Calculated properties

r2SCAN gives Al-site Mn at the [11̄0] symmetric tilt Σ3 (111) grain boundary in CsCl-type RhAl (substitutional at the most open Al site, one solute per 0.61 nm²) (remark: not checked against measurements) an energy change on moving the solute from a substitutional site in bulk RhAl to the segregation site of 0.12 eV.